We ran r²SCAN on the point defect In$_{Zn}$ (site 2 of 2) in beryllium zinc sulfide (BeZn$_2$S$_3$) (space group P3m1) (5.56% In-doped) and found that its lattice parameter a is 3.702 angstrom, its unit-cell parameter c is 9.177 angstrom, its mean dopant-site bond length (CN = 4) is 2.548 angstrom and its change in average atomic volume is 1.682 %.

We ran SevenNet-l3i5 (machine-learned potential) on the point defect Ti$_{i}^{×}$ in ZrTiBr$_3$Cl$_3$ (space group P31m) (24-atom cell, chemical potentials of the pure elements) (remark: doubtful: it includes the strain energy of another functional's geometry) and found that its formation energy is 0.76 eV.

We ran r2SCAN+SOC on the (001) NaCl-type HfC surface (d$_{slab}$ = 11.6 Å) and found that its E$_{surf}$ is 1.88 J/m2. As measured, HfC (phase not stated) has a mean surface energy of 2.13 J/m² (1723 K, multiphase equilibrium).

When Rb2SnF6 (space group P-3m1) is calculated with PW91, the V/N is 18.0 A^3/atom.

We ran GGA-PBEsol on the (001) facet of Fe-Ni compound Fe$_3$Ni$_2$ (space group Immm) (d$_{slab}$ = 6.6 Å) and found that its E$_{surf}$ is 2.55 J/m2.

We ran GGA-PBEsol on the point defect Pb$_{Al}$ (next to 1 Ag and 4 Al) in La-Au-Ag-Al compound La$_2$AuAgAl$_6$ (space group Cmm2) (1-in-18 replacement) and found that its average DOS within approximately ±0.4 eV of the Fermi level is 0.277 states/eV per atom.

When a neutral Si-on-Ge antisite in Sn2GeSiO8 (space group P2/m) (48-atom cell, from the pure elements) is calculated with PET-OMat-S+D3(BJ) (machine-learned potential), the formation energy is -2.52 eV.

We ran r²SCAN on the (11-20) Al$_2$PAs surface (space group R3m) (d$_{slab}$ = 15.8 Å) and found that its ionization potential (IP) is 5.76 eV.